PET-MAD-S 1.6 (machine-learned potential) run on InAl3N2P2 (space group P3m1) finished: V/N = 16.5 Å³ per atom
r2SCAN meta-GGA run on W2Mo2Ni (space group P1), -0.75% biaxial strain in the (001) plane finished: electronic density of states near the Fermi level (within about 0.2 eV) = 0.964 states/eV per atom, ΔE vs. the undeformed cell = 1.720 meV atom⁻¹, average in-plane stress (tensile positive) = -2.164 GPa
r2SCAN meta-GGA run on hexagonal NbCo2 (space group #194), uniaxial [0001] strain of -0.5% finished: electronic density of states near the Fermi level (within about 0.4 eV) = 1.317 states/eV per atom, near-E_F spin polarization = -11.88 %, largest atomic spin magnetic moment = 1.509 Bohr magnetons
DFT (PBEsol) run on tetragonal AgAlSiSe4 (space group #82) finished: compression modulus = 38 GPa
r2SCAN meta-GGA run on monoclinic SnGa4S7 (space group #7), under biaxial strain of -1% in the (001) plane finished: directional harmonic mean hole mass ⟨1/m_h*⟩⁻¹ = 1.327 mₑ, ΔE vs. the undeformed cell = 1.645 meV atom⁻¹, average in-plane stress (tensile positive) = -0.960 GPa
r2SCAN meta-GGA run on tetragonal AgPtCuAl5 (space group #99), uniaxial [001] strain of +0.75% finished: V/N = 15.0 Å³ per atom
DFT (PBEsol) run on rhombohedral IrCo3Pt (space group #160) finished: enthalpy of formation = 0.05 eV per atom
r2SCAN meta-GGA run on rhombohedral Ta7Co6 (space group #166), [0001] axis strained by +3%, remaining dimensions unchanged finished: average distance from each atom to its closest neighbor = 2.572 Å, shortest Co nearest-neighbour distance = 2.413 Å, maximum first-shell bond length around cobalt = 3.026 Å
SevenNet-l3i5 (machine-learned potential) run on triclinic Cu2CdGeSe4 (space group #1) finished: enthalpy of formation = -0.34 eV per atom
PBEsol+U run on monoclinic CuHgAlTe3 (space group #8) finished: conduction-band effective mass = 0.06 mₑ
evGW0@r2SCAN run on W3MoO12 (space group I4mm), +1.2% uniaxial strain along [100] finished: calculated lowest direct bandgap = 1.159 eV, median photon energy of the optical transitions = 5.330 eV
DFT (PBEsol) run on tetragonal Ba2Fe2OSe2H2 (space group #139) finished: compression modulus = 59 GPa